Relaxed structures from a DFT study of the gas-phase oxidative addition CuCp + SiH2Cl2 → Cu(SiH2Cl)CpCl

They can include metastable forms and fragments. Learned potentials proposed many of the starting structures.

A free molecule (5 C, 2 Cl, 1 Cu, 7 H and 1 Si atoms, singlet), relaxed in ωB97X-D3(BJ):
16
pbc="F F F"
Cu -0.097 -0.159 -0.729
C -1.742 -0.292 0.793
H -2.45 -1.116 0.875
C -0.432 -0.26 1.333
H 0.04 -1.022 1.952
C 0.162 1.021 0.978
H 1.147 1.366 1.292
C -0.797 1.749 0.23
H -0.662 2.745 -0.191
C -1.947 0.923 0.079
H -2.844 1.183 -0.484
Cl 0.181 -0.835 -2.735
Si 1.928 -1.179 -1.04
H 1.812 -2.624 -1.286
H 2.838 -0.398 -1.89
Cl 2.862 -1.104 0.823

The reactants' complex (5 C, 2 Cl, 1 Cu, 7 H and 1 Si atoms, singlet), relaxed in ωB97X-D3(BJ):
16
pbc="F F F"
Cu 0.103 0.583 -0.053
C -0.101 -0.395 -2.023
H -0.346 0.105 -2.961
C -1.034 -0.956 -1.107
H -2.119 -0.956 -1.21
C -0.296 -1.524 -0.022
H -0.719 -2.054 0.832
C 1.099 -1.335 -0.289
H 1.923 -1.684 0.334
C 1.216 -0.633 -1.521
H 2.148 -0.346 -2.009
Cl -2.297 1.336 2.17
Si -0.295 1.631 1.96
H 0.104 2.039 0.442
H 0.466 0.688 2.795
Cl 0.148 3.501 2.663
